Measurements on CoF3 (perovskite) find a Néel temperature of 460 K. CoF3 (I4/mcm, #140) (couplings: orders-hse06, transition: Néel, kelvin: 300) was studied in HSE06 fit to orders, Monte Carlo (remark: classical, and 724 K with the quantum factor), where its Néel temperature by the fit to orders in HSE06 equals 483 K. Within HSE06 fit to orders, Monte Carlo, LaMoO3 (Pnma) (transition: Néel) is found to have a Néel temperature by the fit to orders in HSE06 of 396 K. When MnSiN2 (Pna21) is measured, the Néel temperature is 490 K. MnSiN2 (Pna21, #33) (transition: Néel) was studied in HSE06 fit to orders, Monte Carlo, where its Néel temperature by the fit to orders in HSE06 equals 445 K. Within HSE06 fit to orders, Monte Carlo, Ca4Cu3TiO9 (Ima2, #46) (transition: Néel) is found to have a Néel temperature by the fit to orders in HSE06 of 272 K. Ga2IrO6 (P321) (transition: Néel) was studied in HSE06 fit to orders, Monte Carlo, where its Néel temperature by the fit to orders in HSE06 equals 95 K. RhF2 (P21/c) was studied in HSE06 fit to orders, Monte Carlo (remark: classical, and 35 K with the quantum factor), where its Néel temperature by the fit to orders in HSE06 equals 12 K. In the lab, Fe2O3 (α, R-3c) shows a Néel temperature of 950 K (to weak ferromagnet). Within HSE06 fit to orders, Monte Carlo, Fe2O3 (Pmma) (couplings: orders-hse06, transition: Néel, kelvin: 300) (remark: classical, and 1110 K with the quantum factor) is found to have a Néel temperature by the fit to orders in HSE06 of 795 K. Within HSE06 fit to orders, Monte Carlo, Fe2GeO5 (Pmc21, #26) (transition: Néel) is found to have a Néel temperature by the fit to orders in HSE06 of 181 K. Experiment gives LiMnAs (P4/nmm) a Néel temperature of 374 K. Within HSE06 fit to orders, Monte Carlo, LiMnAs (P4/nmm, #129) (transition: Néel) is found to have a Néel temperature by the fit to orders in HSE06 of 601 K. FeOsO4 (I41md) (couplings: orders-hse06, transition: Néel, kelvin: 300) was studied in HSE06 fit to orders, Monte Carlo (remark: classical, and 1050 K with the quantum factor), where its Néel temperature by the fit to orders in HSE06 equals 679 K.